{"compound": "low-density non-crystalline InGaZnO4 (mass density 4.75 g/cm³)", "system": "O atom (neighbours Ga at 1.83 Å (which has 4 O), Zn at 1.90 Å (3 O), In at 2.10 Å (5 O); 2.88 Å from the defect) at an O vacancy (charge +2; the missing O was bonded to 2 Ga and 1 Zn; nearest metals Ga at 2.5 Å, Ga at 2.9 Å, Zn at 3.0 Å, Ga at 3.6 Å and In at 3.8 Å), convolved with a 1 eV broadening function, energies calibrated on the observed peak of ZnO", "method": "r²SCAN with a full core hole", "remark": "such values missed their lab check; a learned potential made the glass", "photon energy at which the O K-edge absorption cross section first reaches 0.25 Mb [eV]": 532.33, "O K-edge XAS intensity-weighted average energy (IWAE, 528–548 eV) [eV]": 538.52, "photon energy of the 1st of 3 absorption maxima at the oxygen K edge [eV]": 534.3, "O K-edge absorption peak energy (2nd of 3 peaks) [eV]": 539.2, "O K-edge absorption peak energy (3rd of 3 peaks) [eV]": 543.5}
{"compound": "zirconium monocarbide (ZrC)", "space_group": "Fm-3m", "system": "F_i migration, F on the C sublattice in equilibrium, displaced C ejected, ambient 1 bar HF plus 1 bar H2, dilute-limit, compound formation neglected", "method": "PBEsol + harmonic transition-state theory on rescaled r²SCAN geometries and vibrations", "remark": "not checked against measurements; reaching this path from the most stable site may cost more", "log10 P (permeability in atoms/m/s, T = 100 °C)": -55.9, "log10 P (permeability in atoms/m/s, T = 400 °C)": -23.0, "log10 P (permeability in atoms/m/s, T = 800 °C)": -7.7}